Calculated properties

- Ti₂AlN (space group R3m, No. 160): PBEsol+DMFT largest persistent d-electron local moment in the paramagnet 0.099 Bohr magnetons, maximum equal-time d-shell moment 1.560 Bohr magnetons, quasiparticle mass enhancement 1.164
- TiTa2NbC4 (space group P4/mmm): PBEsol+DMFT largest persistent d-electron local moment in the paramagnet 0.051 Bohr magnetons, maximum equal-time d-shell moment 1.652 Bohr magnetons, quasiparticle mass enhancement 1.039